Calculated properties

Task: estimate the MACE-MPA-0 (machine-learned potential) result for AgBaInSSe2 [Cmcm, orthorhombic].
Answer: bulk modulus 37 GPa